## MnGeBO5 (P21/m)
r2SCAN+U results
formation energy: -2.12 eV/atom

## B$_4$C$_3$Re$_2$W$_3$ (#156)
r²SCAN results
formation energy: -0.30 eV/atom